- Ba2ScMoO6 (space group P42/mnm): r2SCAN+U E_above_hull 0.0 meV/atom, D_calc 6.17 g/cm3
- Gd2WO6 (space group C2/c): r2SCAN largest local spin moment inside an integration sphere 6.85 μB, altermagnetic stabilisation energy, min E_other − min EAM -0.3 meV per magnetic atom